Simulation summary

Calculations on a C atom (in C2H5Al; bonded to 2 H and Al, and to 3 Ta of the surface) of reacted AlMe3 (split into C2H5Al (on Ta), H (on Ta) and CH3 (on Ta)) on adsorbate-free Ta (110) facet (coverage 0.81 per nm²) with RPBE ΔSCF on r²SCAN+rVV10 geometries (remark: not checked against measurements; other products may be lower) yield a ΔBE(C 1s) vs. C bonded to 3 H and Al in AlMe3(g) (adsorbate-free surface work function added) of -1.27 eV. Calculations on a C atom (in C4H10AlO; bonded to 3 H and C; one of 2 alike) of the adsorbed product of the step O-H* + AlMe2(OiPr) → O-AlMe(OiPr)* + CH4 on hydroxylated anatase TiO2(001) slab with 4.7 terminally bound OH per nm² of surface (coverage 0.78 per nm²) with PBEsol ΔSCF on r²SCAN+rVV10 geometries (remark: not checked against measurements; the real surface's full reconstruction is left out; the product may have lower forms) yield a C 1s BE shift from gas-phase Al(CH3)2(OiPr) (reference atom: C bonded to 3 H and C) of -0.39 eV. Calculations on a C atom (in C5HF6O2; bonded to 3 F and C; one of 2 alike) of reacted hexafluoroacetylacetone (enol) (split into C5HF6O2 (on Zn) and H (on O)) on fluorinated wurtzite ZnO(10-10), with 11.9 F per nm² (coverage 0.75 per nm²) with HSE06 ΔSCF on r²SCAN+rVV10 geometries (remark: not checked against measurements; the surface is metastable, as it has a lower form; other products may be lower) yield a C 1s binding energy shift referenced to gas-phase 1,1,1,5,5,5-hexafluoro-2,4-pentanedione (C bonded to 3 F and C), mean over 2 such atoms of -0.45 eV. With PBEsol ΔSCF on r²SCAN+rVV10 geometries, we obtain for a C atom (bonded to 2 H and 2 C) of intact adsorbed (2,4-dimethylpentadienyl)(ethylcyclopentadienyl)ruthenium on adsorbate-free Mo (110) facet (coverage 0.89 per nm²) (remark: not checked against measurements; partly dissociated, with a bond stretched by over 18%) a core-level C 1s binding-energy shift (relative to C bonded to 2 H and 2 C in gaseous Ru(EtCp)(dmpd), after adding the adsorbate-free surface's work function) of -0.68 eV. Calculations on a C atom (bonded to 2 H and 2 C; one of 2 alike) of intact adsorbed BuNH2 on bare TiN(100) (coverage 0.86 per nm²) with RPBE ΔSCF on r²SCAN+rVV10 geometries (remark: not checked against measurements; the hole is probably overscreened in this small cell) yield a core-level C 1s binding-energy shift (relative to C bonded to 2 H and 2 C in gaseous BuNH2, a mean over 2 such atoms, after adding the adsorbate-free surface's work function) of -1.39 eV. With HSE06 ΔSCF on r²SCAN+rVV10 geometries, we obtain for a C atom (in C6H18MoN3; bonded to 3 H and N; one of 6 alike) of the adsorbed product of the step O-H* + Mo(NMe2)4 → O-Mo(NMe2)3* + HNMe2 on α-cristobalite SiO2(101) with 4.9 single silanols per nm² (coverage 0.61 per nm²) (remark: not checked against measurements; the product may have lower forms) a ΔBE(C 1s) relative to C bonded to 3 H and N in vapor-phase Mo(NMe2)4 of 0.38 eV. Calculations on a C atom (in a molecule with no bond to the surface; bonded to 2 H and 2 C; one of 2 alike) of intact adsorbed tricarbonyl(1,3-cyclohexadiene)ruthenium on amorphous Al2O3 with 7.2 OH per nm² (coverage 0.90 per nm²) with HSE06 ΔSCF on r²SCAN+rVV10 geometries (remark: not checked against measurements; one small patch, and a learned potential made the glass; the surface is metastable, as it has a lower form) yield a core-level C 1s binding-energy shift (relative to C bonded to 2 H and 2 C in gaseous Ru(chd)(CO)3) of -0.63 eV. Calculations on a C atom (in C4HF6; bonded to H, F and 2 C) of reacted hexafluorobutadiene (turned into C4HF6 (with H from the slab, on Hf and O)) on hydroxylated monoclinic HfO2 (001) facet with 7.6 μ-OH groups per nm² (coverage 0.95 per nm²) with PBEsol ΔSCF on r²SCAN+rVV10 geometries (remark: not checked against measurements; other products may be lower) yield a core-level C 1s binding-energy shift relative to C bonded to 2 C and F in gaseous C4F6 of -1.33 eV.